Simulation summary

## RuAs (space group Pnma)
r²SCAN results
density: 9.60 g/cm³
energy above competing phases: 32 meV/atom
cohesive energy: 4.89 eV/atom
states at Fermi level: 0.18 per eV per atom

## hexagonal Mg3HfB4 (space group P-6m2)
GGA-PBEsol results
formation energy: -0.42 eV per atom